* glassy HfF4, top Hf atom (originally bonded to 6 F) carrying 4 Br (the surface has 4 F fewer), A = 1.39 nm² per surface cell: r2SCAN+rVV10 (remark: a state may be metastable; one site of one small amorphous model) Bader charge of the Hf atom 2.44 e, total Bader charge of the ligands -2.22 e, outward displacement of the Hf atom 0.44 Å, length of the Hf atom's shortest bond to the surface 2.13 Å, number of the Hf atom's remaining bonds to the surface 2
* uncovered monoclinic HfO2 (-111), top Hf atom (originally bonded to 6 O) carrying 2 CH3COO (the surface has 2 H on its O atoms), A = 1.31 nm² per surface cell: r2SCAN+rVV10 (remark: a state may be metastable) Bader charge of the Hf atom 2.75 e, total Bader charge of the ligands -1.48 e, outward displacement of the Hf atom -0.01 Å, length of the Hf atom's shortest bond to the surface 2.05 Å, number of the Hf atom's remaining bonds to the surface 5
* (100) HfF4, top Hf atom (originally bonded to 6 F) carrying 2 Br (the surface has 2 F fewer), A = 1.52 nm² per surface cell: r2SCAN+rVV10 (remark: a state may be metastable) Bader charge of the Hf atom 2.69 e, total Bader charge of the ligands -1.12 e, outward displacement of the Hf atom 0.08 Å, length of the Hf atom's shortest bond to the surface 2.10 Å, number of the Hf atom's remaining bonds to the surface 5
* chlorinated monoclinic HfO2(-111) surface at a Cl coverage of 9.2 nm⁻², top Hf atom (originally bonded to 4 O and 3 Cl) carrying 4 I (the surface has 4 Cl fewer), A = 1.31 nm² per surface cell: r2SCAN+rVV10 (remark: includes the strain of a crowded layer) Bader charge of the Hf atom 2.19 e, total Bader charge of the ligands -2.17 e, outward displacement of the Hf atom 4.00 Å, length of the Hf atom's shortest bond to the surface 2.55 Å, number of the Hf atom's remaining bonds to the surface 1